Computed values

PtPdF$_{8}$ (#5), uniaxial [100] strain of -0.5% by PBEsol (remark: doubtful) -> hole eff. mass (directional harmonic avg.) 3.382 mₑ
ScZnAlO$_{4}$ (#160), (0001) biaxial strain, ε = -0.75% by PBE -> hole eff. mass (directional harmonic avg.) 1.855 mₑ
NaLiB$_{2}$O$_{4}$ (#82), uniaxial [110] strain of -3.6% by PBE+D3(BJ) (remark: doubtful) -> hole eff. mass (directional harmonic avg.) 3.999 mₑ
TiSiO4 (I41md), +1.5% biaxial strain in the (100) plane, other dimensions held by PBE -> hole eff. mass (directional harmonic avg.) 1.675 mₑ, strain energy 7.921 meV atom⁻¹, average in-plane normal stress (+ tensile, − compressive) 8.906 GPa
MgF2 (Pbcn) by PBE (remark: doubtful) -> hole eff. mass (directional harmonic avg.) 2.343 mₑ
KLiTa$_{2}$O$_{6}$ (#146), uniaxial [0001] strain of +1% by PBEsol (remark: doubtful) -> hole eff. mass (directional harmonic avg.) 1.870 mₑ
wurtzite magnesium oxide, strained +5.4% in shear between [1$\bar{1}$00] and [0001] by r2SCAN+D4 -> hole eff. mass (directional harmonic avg.) 1.101 mₑ, strain energy 7.010 meV atom⁻¹, shearing stress 3.556 GPa
LiGaO2 (P41212), on the lattice of LiAlO2 by mBJ -> hole eff. mass (directional harmonic avg.) 1.874 mₑ
K$_{2}$Hg$_{3}$Ge$_{2}$S$_{8}$ (#5) by rev-vdW-DF2 -> hole eff. mass (directional harmonic avg.) 0.829 mₑ
zinc metasilicate (ZnSiO$_{3}$) (#31) by optB88-vdW (remark: doubtful) -> hole eff. mass (directional harmonic avg.) 2.629 mₑ
GaSc$_{2}$N$_{3}$ (#156) by LDA (remark: doubtful) -> hole eff. mass (directional harmonic avg.) 2.586 mₑ
Y2ScInN4 (R3m) by r2SCAN+rVV10 -> hole eff. mass (directional harmonic avg.) 0.441 mₑ